{"formula": "N-vacancy–2H complex near the interface of a Si₃N₄ overlayer on Si(001)", "case": "at a depth of 3.7 Å in amorphous Si₃N₄ from interface 1", "xc": "DFT-r2SCAN", "remark": "one site in one model; one charge is only metastable; the glass itself may hold the carrier; the defect moves or rebonds away from this site; the same calculation in HSE06 missed its lab check", "(0/-1) charge transition level above the Si VBM [eV]": -0.48}
{"formula": "bare W(110)", "case": "ordered monolayer of C6H6O (R-OH → RO* + ½ H2, R = phenyl), 4.04 molecules per nm², 2 per cell", "xc": "rev-vdW-DF2", "remark": "not checked against measurements; a ring has leant over, and binds through its carbons", "monolayer formation energy per molecule from the uncoated substrate and the vapor (negative values favorable) [eV]": -2.24, "ΔE_rxn per unit area (vs uncoated surface + gas, negative if exothermic) [eV/nm²]": -9.1}
{"formula": "CdF₂(111) facet", "case": "reaction Cd* + F* + HI(g) → CdI* + HF(g) at a top Cd atom (originally bonded to 7 F), cell area 1.50 nm²", "xc": "HSE06-D3(BJ)//r²SCAN+rVV10", "remark": "not checked against measurements", "ligand-uptake reaction energy [eV]": -1.48}
{"formula": "polar orthorhombic (Pca21) Hf0.5Zr0.5O2 with Ga on 12.5% of the cation sites and compensating vacancies on 3.12% of the O sites", "case": "(001) film at -2% biaxial strain, one quasi-random Hf14Zr14Ga4O62 cell, lowest unconstrained path found for polarization reversal in 32 formula units", "xc": "r²SCAN+rVV10", "V‡ per cation site [Å³]": 32.33, "computed electronic band gap (at the transition state) [eV]": 3.8}
{"formula": "anatase-type TiO₂ with Ti-site co-doping by 2 Zn and 4 Sb per 12 formula units", "case": "lowest arrangement found, stress-free, space group Cc", "xc": "r²SCAN+rVV10", "remark": "not checked against measurements", "fraction of O character at the top of the valence band": 0.83, "fraction of Zn character at the top of the valence band": 0.13, "relative contribution of Ti orbitals to the CB edge": 0.89, "relative contribution of O orbitals to the CB edge": 0.10}
{"formula": "α-quartz SiO2", "sg": "P3221", "case": "Al on Si's site next to Sn on Si's site, net spin 2 μB at charge +1 and 1 μB at charge 0, in a metastable form at charge 0", "xc": "DFT-HSE06", "remark": "such values missed their lab check", "effective phonon energy ħΩ in charge state +1, along the +1/0 configuration coordinate [meV]": 18, "E_rel (q = 0, from the q = +1 geometry) [eV]": 1.33, "S (q = 0, from the q = +1 geometry)": 45, "effective phonon energy ħΩ in charge state 0, along the +1/0 configuration coordinate [meV]": 24, "luminescence band width at 0 K for capture of an electron by the defect with charge +1 [eV]": 0.58}
{"formula": "H-terminated Si₀.₅Ge₀.₅(100)-(2×1) with one H per dimer atom", "case": "etch step (*Ge)(*Si)(*SiH)GeH + H(g) → (*Si)(*SiH)GeH2 + *Ge• (H• breaking the Ge-Ge back bond), at a site with one Ge that starts bonded to H at 1.54, Si at 2.40, Si at 2.46 and Ge at 2.44 Å, whose 2.44 Å bond breaks, 1.22 nm² cell", "xc": "r²SCAN+rVV10", "remark": "not checked against measurements; one random arrangement of the alloy", "reaction energy ΔEr (product relative to isolated reactants) [eV]": -0.96}
{"formula": "Zr_W in a-Ni₅₅W₄₅", "case": "unweighted average over sites", "xc": "PBEsol on r²SCAN geometries", "remark": "not checked against measurements; a learned potential made the glass; some hops end in hardly any well; only 1 site gave a value; sites were chosen for an easy hop of the host's atom", "migration barrier into a neighboring W vacancy [eV]": 0.37}
{"formula": "amorphous In-Zn oxide (In:Zn = 1:1)", "case": "Zn atom (bonded to 4 O; 3.74 Å from the defect) at an O vacancy holding two H (charge 0; as two H on metals; the missing O was bonded to 3 In and 1 Zn; nearest metals Zn at 1.9 Å, In at 2.1 Å, In at 2.2 Å, In at 2.8 Å and In at 3.0 Å)", "xc": "DFT-r2SCAN", "remark": "not checked against measurements; a learned potential made the glass; with the core hole its sign may differ", "initial-state Zn 1s core-level binding energy shift relative to the Zn average in the defect-free film [eV]": 0.31, "Zn 1s binding energy shift in the initial-state approximation, relative to the same atom without the defect [eV]": -0.04}
{"formula": "reaction SiCH3* → CH3* + Si* on Si-terminated TaSi2(10-12) precovered with 11.8 Si per nm²", "case": "A = 1.53 nm²", "xc": "optB88-vdW//rev-vdW-DF2", "remark": "the same calculation in rev-vdW-DF2 missed its lab check on clean surfaces' barriers; the barrier may be too high, as the path starts above the reactants' lowest state", "change in transition-state energy from the clean surface, with both energies relative to the gas [eV]": 0.49}
{"formula": "tetragonal (P42/nmc) Hf0.5Zr0.5O2 with Sr on 3.12% of the cation sites and compensating vacancies on 1.56% of the O sites", "case": "clamped to the polar phase's (111) plane at +2% biaxial strain, in its own lowest orientation, one quasi-random Zr16Hf15SrO63 cell", "xc": "DFT-PBEsol", "remark": "the same calculation in r2SCAN+rVV10 missed its lab check; the tetragonal cell is distorted, and is tetragonal only on average", "total energy relative to the ferroelectric orthorhombic (Pca2_1) film [meV per formula unit]": 17.8}
{"formula": "c-indium oxide", "case": "defect pair of the F interstitial and a Mo substitutional on In, ground-state configuration in each charge state", "xc": "DD-r²SCAN", "remark": "the supercell may bias an open shell's anisotropy; not checked against measurements", "(dE_f/dε_∥)_min over orientations, (001) biaxial strain, tension positive, q = +1, EF = E_VBM [meV/%]": -36, "maximum dE_f/dε over defect orientations for biaxial tensile strain in the (001) plane, q = +1, EF at the VBM [meV/%]": 1, "rate of change of the formation energy with uniaxial-stress tensile strain along [110], q = +1, Fermi energy at the valence band edge, lowest value over orientations [meV/%]": -46, "strain coefficient of the formation energy (tension positive) for uniaxial loading along [110] with free lateral relaxation, most positive over orientations, charge +1, Fermi level at EV [meV/%]": 21}
{"formula": "Si dangling bond back-bonded to two Si and one O near the HfO₂/Si(001) interface", "case": "0.4 Å into the Si from interface 1, the upper (001) face of Si against HfO2, total charge -1, reaction: Si-H → H in one of that atom's back bonds", "xc": "r²SCAN + harmonic transition-state theory", "remark": "one path at one site in one model; a carrier stays in the bands, so the reacting atoms have another charge; only H's modes are counted; no tunnelling; the same calculation in HSE06 missed its lab check", "H/D KIE for the forward step at 125 °C": 1.9, "H/D KIE for the forward step at 400 °C": 1.6}
{"formula": "Be-substituted GaSb (F-43m, 3.12% Be occupancy on the Ga site, 5.5×10²⁰ cm⁻³)", "case": "neutral dopants in a periodic supercell, lattice constants fixed at the undoped r2SCAN+rVV10 values, without SOC", "xc": "LAK on r²SCAN geometries", "remark": "not checked against measurements", "number of free holes per dopant atom": 1}
{"formula": "alpha-alumina", "case": "defect pair of a Ga substitutional on Al and a Ga substitutional on Al, charge -1, spin 1/2, about C1 symmetry, nucleus: Al with 6 O at 1.80 to 1.99 Å, 3.72 Å from the atom with the most spin", "xc": "PBEsol on HSE06 geometries", "remark": "this charge is never the stable one", "²⁷Al nuclear quadrupole coupling constant (NQCC) [MHz]": -4.75, "Voronoi spin population of the atom [electrons]": 0.004}
{"formula": "reaction Ni(dmap)2* → Ni(dmap)* + dmap* on Ni/Si-terminated NiSi(010) (axes b < a < c)", "case": "dmap: 1-dimethylamino-2-propoxide", "xc": "rev-vdW-DF2", "remark": "this method missed its lab check", "ETS − EIS, with the adsorbed reactant as initial state [eV]": 0.04, "transition-state energy relative to the gas-phase reactant [eV]": -3.63}